DFT results

Crystal  System  Theory  Remark  Stable charge state in the p-type limit (E_F at the top of the 4H-SiC valence band) [e]  q at E_F = E_CBM (4H-SiC) [e]
near-interface V_O for SiO2 on the polar c-plane faces of 4H-SiC  2.6 Å into a-SiO2 from interface 1 (a-SiO2 on Si-face (0001) 4H-SiC), 2 Si neighbors  TASK  one site in one model; shallow levels aren't counted  2  0.00